{"formula": "Rb5Ti12N18", "sg": "P2/m, #10", "xc": "r2SCAN", "rigidity modulus [GPa]": 55, "Young's modulus [GPa]": 146}
{"formula": "ThCo", "sg": "P63/mmc, #194", "case": "(10-11) facet, non-spin-polarized", "xc": "r²SCAN+rVV10", "WF [eV]": 3.6}
{"formula": "Na2SiB3", "sg": "R-3m, #166", "xc": "r2SCAN", "ΔHf [eV/atom]": -0.1}
{"formula": "NaZr2N3", "sg": "P-3m1, #164", "xc": "r2SCAN", "scattering efficiency S of the strongest band at Raman shifts above 50 cm⁻¹ [10⁻⁹ per cm and steradian]": 953.8, "total Raman scattering efficiency above 50 cm⁻¹ (excluding LO modes) [10⁻⁹ per cm and steradian]": 2199.7, "area of the most intense Raman band as a percentage of the total spectral area [%]": 43, "maximum phonon frequency ω_max at the Gamma point (no NAC) [cm⁻¹]": 629}
{"formula": "α-Mn2V2O7", "sg": "P-1", "measured": "Mn2V2O7 (phase not stated): smallest direct gap = 1.75 eV (film, optical, Tauc plot)", "xc": "r²SCAN+U", "theoretical direct gap Eg^dir [eV]": 1.32}
{"formula": "TaBO4", "sg": "I41/amd", "case": "(101) surface", "xc": "r2SCAN", "surface energy [J/m^2]": 1.0}
{"formula": "Zr3TaC4", "sg": "Pm-3m, #221", "case": "(100) facet", "xc": "r2SCAN", "r2SCAN E_ads(NH3, molecular) [eV]": -0.85}
{"formula": "dilithium acetylide", "sg": "Cmce, #64", "case": "(110) facet", "xc": "r2SCAN", "surface energy [J/m^2]": 0.5}
{"formula": "Ag12Te", "sg": "P4/nmm, #129", "xc": "r²SCAN+rVV10, with faces that a learned potential relaxed and DFT didn't", "energy of formation of a 5 nm nanocrystal based on surface slabs optimised with an ML potential instead of DFT [eV/atom]": 0.150}
{"formula": "Na2Rh4SiAs3", "sg": "P-4m2, #115", "case": "non-spin-polarized", "xc": "r2SCAN", "V/N [Å3/atom]": 17}
{"formula": "MgB12C2", "sg": "Imma", "case": "(010) surface", "xc": "r2SCAN", "remark": "may be polar", "surface energy [J/m^2]": 2.7}
{"formula": "Li6Zn9N8", "sg": "Imm2", "xc": "HSE06", "theoretical band gap Eg [eV]": 1.4}